Simulation summary

Within HSE06 + spin-orbit coupling, Al0.25Ga0.75As0.875P0.125/AlAs0.8125P0.1875 on GaAs(001) is found to have a conduction band step from Al0.25Ga0.75As0.875P0.125 to AlAs0.8125P0.1875 of -0.221 eV, a valence band step from AlAs0.8125P0.1875 to Al0.25Ga0.75As0.875P0.125 of 0.465 eV, a computed bandgap of Al0.25Ga0.75As0.875P0.125 of 1.72 eV and a computed bandgap of AlAs0.8125P0.1875 of 1.96 eV.
Within r2SCAN+rVV10 with HSE06 band edges, a magnesium telluride (11-20)/c-BN (110) stack is found to have a valence band step from BN to MgTe of 2.04 eV and a conduction band step from BN to MgTe of -0.643 eV.
magnesium phosphide (100) with a NdHg (100) overlayer was studied in r2SCAN+rVV10 with HSE06 band edges (remark: this method failed a lab check: a barrier's change between two metals on one substrate; 4f levels left out), where its n-type barrier height equals 0.402 eV and its p-type barrier height equals 1.83 eV.
a Ba2ZrS4 (001)/dicalcium silicate (100) stack was studied in r2SCAN+rVV10 with HSE06 band edges, where its valence band step from Ca2SiO4 to Ba2ZrS4 equals 1.44 eV and its conduction band step from Ca2SiO4 to Ba2ZrS4 equals -3.13 eV.
Fm-3m Ag(110) on P4/mcc TaTe4(100) was studied in r2SCAN+rVV10, where its W_sep equals 1.02 J m-2, its shortest interatomic distance across the interface equals 2.64 Å and its contact potential difference V_CPD equals -0.631 eV.
Fm-3m TiN(100) on P42/mnm FeGa3(101), fit 2 was studied in r2SCAN+rVV10 with HSE06 band edges (remark: this method failed a lab check: a barrier's change between two metals on one substrate), where its n-type barrier height equals 0.340 eV and its p-type barrier height equals 0.581 eV.
an yttrium tantalate (001)/tungsten disulfide (0001) stack was studied in r2SCAN+rVV10 with HSE06 band edges, where its valence band step from WS2 to YTaO4 equals -3.21 eV and its conduction band step from WS2 to YTaO4 equals 0.916 eV.
Within r2SCAN+rVV10, the barium fluoride (110)/magnesium oxide (100) interface is found to have a W_sep of 0.564 J m-2, a shortest interatomic distance across the interface of 2.29 Å and an interface dipole potential of -1.75 eV.
a CdZnTe2 (100) [zincblende (110)]/magnesium heptaboride (011) stack was studied in r2SCAN+rVV10 with HSE06 band edges, where its valence band step from MgB7 to CdZnTe2 equals -0.201 eV and its conduction band step from MgB7 to CdZnTe2 equals -0.824 eV.
Within r2SCAN+rVV10 with HSE06 band edges, a TlErS2 (0001)/sodium lutetium sulfide (0001) stack (remark: 4f levels left out) is found to have a valence band step from NaLuS2 to TlErS2 of 1.17 eV and a conduction band step from NaLuS2 to TlErS2 of -0.260 eV.
Within r2SCAN+rVV10 with HSE06 band edges, an indium tantalate (010)/tetragonal hafnium oxide (001) stack is found to have a valence band step from HfO2 to InTaO4 of -0.0978 eV and a conduction band step from HfO2 to InTaO4 of -1.04 eV.
an arsenic telluride (100)/silicon (111) stack, lattice match 3 was studied in r2SCAN+rVV10 with HSE06 band edges, where its valence band step from Si to As2Te3 equals 0.156 eV and its conduction band step from Si to As2Te3 equals -0.294 eV.
an a-Ta0.6Hf0.4O2.3/gallium nitride stack was studied in r2SCAN (remark: a learned potential made the glass), where its density of the dielectric equals 7.55 g/cm^3 and its electronic contribution to the insulator's dielectric constant equals 4.01.
Tl(0001) on Hf-ended SrHfO3(010) (orthorhombic perovskite structure) was studied in r2SCAN+rVV10 with HSE06 band edges, where its n-type barrier height equals 2.22 eV.
Within a dielectric-dependent hybrid + spin-orbit coupling, the junction between β-AlGa0.75In0.25O3 and β-Ga1.75In0.25O3 on a (001) β-AlGa0.75In0.25O3 substrate is found to have a conduction band step from β-AlGa0.75In0.25O3 to β-Ga1.75In0.25O3 of -0.714 eV, a computed bandgap of β-AlGa0.75In0.25O3 of 5.75 eV and a computed bandgap of β-Ga1.75In0.25O3 of 4.90 eV.
Within r2SCAN+rVV10, Sc4SbTe4 (space group C2/m) (partner: MgO(001), face: (3 1 -2)) is found to have an interfacial adhesion work with MgO(001) computed using r2SCAN+rVV10 of 0.51 J m-2, a ratio of work of adhesion to work of cohesion for the interface with MgO(001) (DFT, r2SCAN+rVV10) of 0.46 and an interfacial energy with MgO(001) (r2SCAN+rVV10) of 1.31 J m-2.
Within r2SCAN+rVV10 with HSE06 band edges, germanium (110) with a calcium (110) overlayer, lattice match 3 (remark: this method failed a lab check: a barrier's change between two metals on one substrate) is found to have an n-type barrier height of 0.438 eV and a p-type barrier height of 0.233 eV.
Im-3m Li(110) on P63/mmc Pt2B(10-10), fit 4 was studied in r2SCAN+rVV10, where its W_sep equals 2.80 J m-2, its shortest interatomic distance across the interface equals 2.22 Å and its contact potential difference V_CPD equals -2.20 eV.
Within r2SCAN, Y2MgNi16 (space group R3m) is found to have a bulk modulus B of 166 GPa.
Within r2SCAN+rVV10 with HSE06 band edges, molybdenum diselenide (0001) with a NbRu (110) overlayer (remark: this method failed a lab check: a barrier's change between two metals on one substrate) is found to have an n-type barrier height of 0.610 eV and a p-type barrier height of 0.792 eV.
hafnium silicate (100) covered by lead (001) was studied in r2SCAN+rVV10 (remark: this method failed a lab check: a work of adhesion's change between two substrates), where its W_sep equals 0.410 J m-2, its adhesion work (no more than twice the surface energy of the metal) equals 0.414 J m-2 and its contact angle (CA) equals 96.4 °.
Within r2SCAN+rVV10 with HSE06 band edges, yttrium orthovanadate (110) with a zirconium (10-10) overlayer (remark: this method failed a lab check: a barrier's change between two metals on one substrate) is found to have an n-type barrier height of 0.322 eV and a p-type barrier height of 4.13 eV.
Within r2SCAN+rVV10, the tungsten monoboride (112)/tetragonal yttrium disilicide (001) interface, lattice match 2 is found to have a W_sep of 2.64 J m-2, a shortest interatomic distance across the interface of 2.02 Å and a contact potential difference V_CPD of 0.309 eV.
magnesium silicide (111) with a TiAlN2 (001) [rock salt (100)] overlayer was studied in r2SCAN+rVV10 with HSE06 band edges (remark: this method failed a lab check: a barrier's change between two metals on one substrate), where its n-type barrier height equals -0.124 eV and its p-type barrier height equals 0.662 eV.